Q: What does LAK on r2SCAN geometries give for an O atom (bonded to 2 Ga and 1 Zn; 3.43 Å from the defect) at interstitial H (charge -1; as a hydroxyl; nearest metals Ga at 2.6 Å, Zn at 2.7 Å, Ga at 3.1 Å, Ga at 3.2 Å and Ga at 3.3 Å) in amorphous Ga-Zn oxide (Ga:Zn = 5:1) (remark: such values missed their lab check; a learned potential made the glass; metals trap two of the electrons, and in HSE06 such forms are almost never as stable as charge +1; includes a lasting rearrangement of the glass)?
A: The ¹⁷O NMR quadrupolar coupling parameter C_Q is 3.52 MHz.

Task: estimate the LAK on r2SCAN geometries result for an O atom (bonded to 2 In, 1 Ga and 1 Zn; 3.36 Å from the defect) at interstitial H (charge +1; as a hydroxyl; nearest metals Zn at 2.5 Å, Zn at 2.6 Å, In at 2.8 Å, Zn at 2.8 Å and Zn at 2.9 Å) in non-crystalline In–Ga–Zn oxide with [In]:[Ga]:[Zn] = 1:1:2 (remark: such values missed their lab check; a learned potential made the glass).
Answer: ¹⁷O NMR quadrupolar coupling parameter C_Q 3.00 MHz

Q: What does HSE06 on r2SCAN geometries give for an O atom (bonded to 4 In; 2.94 Å from the defect) (the lower in coupling of 2 such) at interstitial H (charge +1; as a hydroxyl; nearest metals In at 2.5 Å, In at 2.6 Å, In at 2.8 Å, Ga at 3.1 Å and In at 3.1 Å) in non-crystalline In–Ga–Zn oxide with [In]:[Ga]:[Zn] = 4:1:1 (remark: such values missed their lab check; a learned potential made the glass; the sign means little, as η is near 1)?
A: The ¹⁷O NMR quadrupolar coupling parameter C_Q is -2.69 MHz.

Task: estimate the r2SCAN meta-GGA result for an O atom (bonded to 1 In and 3 Zn; 3.90 Å from the defect) at interstitial H (charge +1; as a hydroxyl; nearest metals Zn at 2.4 Å, Zn at 2.5 Å, Zn at 2.6 Å, In at 2.7 Å and Zn at 2.8 Å) in non-crystalline In-Zn oxide of metal composition In:Zn = 1:3 (remark: such values missed their lab check; a learned potential made the glass; includes a lasting rearrangement of the glass).
Answer: ¹⁷O NMR quadrupolar coupling parameter C_Q 1.87 MHz and quadrupolar asymmetry parameter η_Q 0.60

Q: What does LAK on r2SCAN geometries give for an O atom (bonded to 4 In at 2.12 to 2.30 Å) (the lower in coupling of 2 such) in non-crystalline In–Ga–Zn oxide with [In]:[Ga]:[Zn] = 10:1:1 (defect-free, melt-quenched sample 4) (remark: such values missed their lab check; a learned potential made the glass)?
A: The ¹⁷O NMR quadrupolar coupling parameter C_Q is 1.24 MHz.

Q: What does LAK on r2SCAN geometries give for an O atom (bonded to 2 Ga and 1 Zn at 1.81 to 1.94 Å) in non-crystalline Ga-Zn oxide of metal composition Ga:Zn = 2:1 (defect-free, melt-quenched sample 2) (remark: such values missed their lab check; a learned potential made the glass)?
A: The ¹⁷O NMR quadrupolar coupling parameter C_Q is 4.99 MHz.

Task: estimate the r2SCAN meta-GGA result for an O atom (bonded to 2 Ga at 1.81 to 1.82 Å) in non-crystalline In–Ga–Zn oxide with [In]:[Ga]:[Zn] = 1:3:2 (defect-free, melt-quenched sample 5) (remark: such values missed their lab check; a learned potential made the glass; the sign means little, as η is near 1).
Answer: ¹⁷O NMR quadrupolar coupling parameter C_Q -5.16 MHz and quadrupolar asymmetry parameter η_Q 0.99

Q: What does LAK on r2SCAN geometries give for an O atom (bonded to 3 In; 2.57 Å from the defect) at interstitial H (charge -1; as a hydroxyl; nearest metals In at 2.3 Å, In at 2.5 Å, Zn at 2.5 Å, In at 2.6 Å and In at 2.8 Å) in amorphous In-Ga-Zn oxide (In:Ga:Zn = 4:2:3) (remark: such values missed their lab check; a learned potential made the glass; metals trap two of the electrons, and in HSE06 such forms are almost never as stable as charge +1)?
A: The ¹⁷O NMR quadrupolar coupling parameter C_Q is 3.70 MHz.

Q: What does LAK on r2SCAN geometries give for an O atom (bonded to 2 In and 1 Ga; 3.97 Å from the defect) at interstitial H (charge -1; as H on metal; nearest metals Zn at 1.7 Å, In at 1.8 Å, Zn at 2.8 Å, In at 2.8 Å and Ga at 2.9 Å) in amorphous-phase InGaZnO4 (remark: such values missed their lab check; a learned potential made the glass; usually not the lowest form at this charge)?
A: The ¹⁷O NMR quadrupolar coupling parameter C_Q is 5.40 MHz.

Task: estimate the LAK on r2SCAN geometries result for an O atom (bonded to 1 In, 1 Ga and 2 Zn; to 1 Ga and 2 Zn without the defect; 3.41 Å from the defect) at interstitial H (charge +1; as a hydroxyl; nearest metals Zn at 2.3 Å, Zn at 2.4 Å, Ga at 2.5 Å, In at 2.9 Å and In at 2.9 Å) in amorphous In-Ga-Zn oxide (In:Ga:Zn = 2:1:3) (remark: such values missed their lab check; a learned potential made the glass).
Answer: ¹⁷O NMR quadrupolar coupling parameter C_Q -2.55 MHz

Task: estimate the r2SCAN with semicore states result for an O atom (bonded to 1 In and 2 Zn at 1.89 to 1.98 Å) in non-crystalline In–Ga–Zn oxide with [In]:[Ga]:[Zn] = 1:2:1 (defect-free, melt-quenched sample 2) (remark: such values missed their lab check; a learned potential made the glass).
Answer: ¹⁷O NMR quadrupolar coupling parameter C_Q 5.34 MHz

Task: estimate the HSE06 on r2SCAN geometries result for an O atom (bonded to 2 Ga and 1 Zn; 2.79 Å from the defect) at an O vacancy holding one H (charge -1; as H on metal; the missing O was bonded to 2 Ga and 2 Zn; nearest metals Ga at 1.3 Å, Zn at 1.8 Å, Zn at 2.1 Å, Zn at 3.2 Å and Zn at 3.4 Å) in amorphous Ga-Zn oxide (Ga:Zn = 1:1) (remark: such values missed their lab check; a learned potential made the glass; metals trap two of the electrons, and in HSE06 such forms are almost never as stable as charge +1; the sign means little, as η is near 1).
Answer: ¹⁷O NMR quadrupolar coupling parameter C_Q 4.87 MHz